DFT results

| Formula | Theory | Remark | Activation energy (Ea) relative to the adsorbed reactant state [eV] |
|---|---|---|---|
| CCCH2CH(O)CC(a) → CCCH2CHO(a) + C2(a) on the tungsten (110) surface | RPBE//rev-vdW-DF2 | the barrier may be too low, as DFT didn't follow the whole path | 0.56 |